Calculated properties

amorphous InGaZnO<sub>4</sub> (a-InGaZnO<sub>4</sub>), O atom (bonded to 2 In and 1 Ga; 3.97 Å from the defect) at an O vacancy (charge 0; the missing O was bonded to 3 In and 1 Ga; nearest metals In at 1.9 Å, In at 2.0 Å, In at 2.5 Å, Ga at 2.5 Å and Ga at 2.9 Å) by LAK on r²SCAN geometries (remark: such values missed their lab check; a learned potential made the glass) → quadrupole coupling C_Q of ¹⁷O 4.78 MHz